Simulation summary

r²SCAN+U gives CuMnF6 (P-1) a formation energy of -2.27 eV per atom.
r²SCAN+rVV10 gives YO(OH) (Pm) a formation energy of -2.90 eV per atom.
DFT (r2SCAN) gives HfTa$_2$B$_7$ (#10) a formation energy of -0.75 eV per atom.
DFT (r2SCAN) predicts that Th$_3$NbSn$_4$Ge (#63) has a formation energy of -0.58 eV per atom.
DFT (r2SCAN) predicts that InMo4S8 (F-43m) has a formation energy of -0.89 eV per atom.
r²SCAN+U predicts that Fe3O4F (Cc) has a formation energy of -1.81 eV per atom.
r²SCAN+D3 gives LiMgVO$_4$ (#82) a formation energy of -2.64 eV per atom.
HSEsol predicts that SrZn$_2$P$_2$ (#164) has a formation energy of -0.81 eV per atom.
DFT (r2SCAN) gives K2 O6 Ru1 Sb1 (P23) a formation energy of -1.58 eV per atom.
r²SCAN+U predicts that LiSrLa$_3$MnO$_8$ (#38) has a formation energy of -3.20 eV per atom.
DFT (r2SCAN) gives Ti$_3$Fe$_4$Pd$_2$Ga$_3$ (#164) a formation energy of -0.37 eV per atom.
DFT (r2SCAN) predicts that NaPt$_4$Bi (#216) has a formation energy of -0.26 eV per atom.